{"compound": "MnZrAs", "space_group": "Pnma, #62", "system": "(001) slab", "method": "r2SCAN+rVV10", "surface energy per unit area [J/m²]": 1.95}
{"compound": "Cd2Ge2SbP3", "space_group": "C2, #5", "system": "(001) slab", "method": "r2SCAN+rVV10", "surface energy per unit area [J/m²]": 0.71}